Computed values

HSEsol predicts that a neutral Ta vacancy in Sr3Ta2O7 (I4/mmm) (24-atom cell) has a density of states within about 0.4 eV of the Fermi energy of 0.260 states/eV per atom. PBEsol gives Ta_Nb (site 3 of 5) in Nb14VSn (No. 123) (1 in 28) a density of states within about 0.4 eV of the Fermi energy of 1.141 states/eV per atom. HSE06 gives Nb2NiSi2 (No. 71) a density of states within about 0.4 eV of the Fermi energy of 0.231 states/eV per atom. HSE06 gives W_Bi in Sc4BiTe2Se (No. 10) (1 in 4) a density of states within about 0.4 eV of the Fermi energy of 0.427 states/eV per atom. WC gives PdZn8 (No. 139) a density of states within about 0.4 eV of the Fermi energy of 0.257 states/eV per atom. PBEsol predicts that Mn_Pt (5-fold site) in MoPt2Si3 (No. 26) (12.5% Mn) has a density of states within about 0.4 eV of the Fermi energy of 0.284 states/eV per atom, a spin polarization near E_F of -22.88 %, a net spin magnetization integrated over the cell of 2.195 Bohr magnetons and a highest spin moment of any atom of 2.065 Bohr magnetons. PBEsol predicts that NbCoAl5 (No. 123) has a density of states within about 0.4 eV of the Fermi energy of 0.495 states/eV per atom. HSE12s gives Rh_Ta⁰ in TaRuRh2 (No. 123) (32-atom cell) a density of states within about 0.4 eV of the Fermi energy of 0.562 states/eV per atom. r²SCAN predicts that CaAuAl (No. 129) has a density of states within about 0.4 eV of the Fermi energy of 0.426 states/eV per atom. WC gives Zr_Ru⁰ in ZrRuAu2 (No. 123) (32-atom cell) (remark: doubtful) a density of states within about 0.4 eV of the Fermi energy of 0.421 states/eV per atom. BEEF-vdW predicts that V_Zr⁰ (site 3 of 8) in Zr8C3N5 (No. 8) (48-atom cell) has a density of states within about 0.4 eV of the Fermi energy of 0.227 states/eV per atom. r²SCAN gives Ta2Pt (I4/mcm) a density of states within about 0.4 eV of the Fermi energy of 0.677 states/eV per atom, a Voigt–Reuss–Hill shear modulus of 113.2 GPa, an aggregate Young's modulus Y (VRH) of 295.3 GPa, a c11 of 393.8 GPa, a c12 of 211.5 GPa and a c13 of 134.7 GPa.